{"compound": "Sn3N4", "space_group": "I-43d", "method": "r²SCAN", "remark": "doubtful", "directionally averaged hole effective mass (harmonic mean) [m0]": 1.327}
{"compound": "ZrMoN2", "space_group": "P63/mmc", "system": "in the MoRuN2 lattice", "method": "r²SCAN", "average distance from each atom to its closest neighbor [angstrom]": 2.126, "average distance from the Zr site to its 6 nearest neighbors [angstrom]": 2.246}
{"compound": "CoAg2", "space_group": "Fm-3m", "method": "optB86b-vdW", "average Fermi velocity [10⁵ m/s]": 1.760, "spin polarization near the Fermi level [%]": -81.29, "highest spin magnetic moment among all atomic sites [μB]": 1.694}
{"compound": "fcc Pt", "method": "PBE", "stiffness matrix element C44 [GPa]": 80.36, "measured": "C44 76 GPa (fcc)"}
{"compound": "YAs3O8", "space_group": "Cm", "method": "LAK", "electron effective mass [m0]": 1.40}
{"compound": "ordered GaSe0.75S0.25", "space_group": "Cm", "method": "HSE06@PBE", "computed energy band gap [eV]": 1.90}
{"compound": "LiAgCl2", "space_group": "R-3m", "method": "PBEsol", "remark": "without LO-TO splitting", "highest phonon wavenumber at q = 0 (without LO–TO splitting) [cm^-1]": 332}
{"compound": "Sc2YAlO6", "space_group": "R3", "method": "LDA", "computed energy band gap [eV]": 4.31}
{"compound": "Sn5SiGe6", "space_group": "P3m1", "system": "(11-20) plane strained biaxially by +1%", "method": "PBEsol", "lattice parameter along the a axis [angstrom]": 4.247, "c [angstrom]": 21.38, "mass per unit volume [g/cm^3]": 5.307, "average distance from each atom to its closest neighbor [angstrom]": 2.563, "shortest bond length from Si to its first coordination sphere [angstrom]": 2.536, "distance from silicon to the furthest atom in its first coordination sphere [angstrom]": 2.606}
{"compound": "Co7Si4", "space_group": "P-6m2", "system": "spins ferromagnetic", "method": "WC", "remark": "doubtful: it includes the strain energy of another functional's geometry", "formation enthalpy [eV per atom]": -0.38}
{"compound": "ordered W0.75Mo0.25S2", "space_group": "Pmm2", "system": "(010) plane strained biaxially by +1.6%", "method": "LDA", "directionally averaged hole effective mass (harmonic mean) [m0]": 0.609}
{"compound": "Co2RhPt", "space_group": "P3m1", "method": "PBEsol", "total magnetic moment per atom [μ_B/atom]": 1.06}
{"compound": "WMo6C7", "space_group": "Cm", "system": "+2% biaxial strain in the (100) plane", "method": "PET-OMat-S (machine-learned potential)", "atomic volume [Å^3/atom]": 10.7}
{"compound": "NbTa3TiC5", "space_group": "R3m", "method": "SevenNet-l3i5 (machine-learned potential)", "modulus of rigidity (Hill average) [GPa]": 162.4, "E_VRH [GPa]": 411.3, "stiffness matrix element C11 [GPa]": 501.9, "stiffness matrix element C12 [GPa]": 174.9, "stiffness matrix element C13 [GPa]": 208.5, "stiffness matrix element C33 [GPa]": 452.4}
{"compound": "ordered Sn0.25Si0.25Ge0.5", "space_group": "P-4m2", "method": "PBE", "formation enthalpy [eV per atom]": 0.09}
{"compound": "GaBNAs", "space_group": "P-6m2", "system": "uniaxial ε_[11-20] = +2%, ε⊥ = 0", "method": "LDA", "remark": "without LO-TO splitting", "highest phonon wavenumber at q = 0 (without LO–TO splitting) [cm^-1]": 898}
{"compound": "Cd2MgS2Se", "space_group": "P3m1", "method": "LDA", "atomic volume [Å^3/atom]": 24.2}
{"compound": "SiV2MoO10", "system": "two-dimensional crystal, uniaxial ΔL/L0 = +3% along the in-plane direction orthogonal to a shortest lattice vector", "method": "PBEsol", "E_strain [meV/atom]": 2.358, "uniaxial stress (tension positive) [N/m]": 1.206}
{"compound": "Ti2Ni2As3F3", "space_group": "R3", "method": "PBE", "formation enthalpy [eV per atom]": -1.20}
{"compound": "Mg3AlGaO6", "space_group": "R3m", "method": "mBJ", "computed direct band gap [eV]": 5.206}
{"compound": "K2AuCuO4", "space_group": "Amm2", "method": "PBEsol", "remark": "doubtful", "lattice parameter along the a axis [angstrom]": 5.729, "lattice parameter b [angstrom]": 4.422}
{"compound": "ordered Mg0.5Zn0.5Te", "space_group": "P3m1", "system": "(0001) plane strained biaxially by +1%", "method": "PET-OMat-S (machine-learned potential)", "atomic volume [Å^3/atom]": 32.5}
{"compound": "AgW3Ta", "space_group": "Cm", "system": "under uniaxial strain of -1% in the [001] direction", "method": "PBEsol", "E_strain [meV/atom]": 1.961, "stress along the uniaxial loading direction (positive for tension) [GPa]": -3.776}
{"compound": "TaTi3Si8", "space_group": "Cm", "method": "PBE", "atomic volume [Å^3/atom]": 14.5}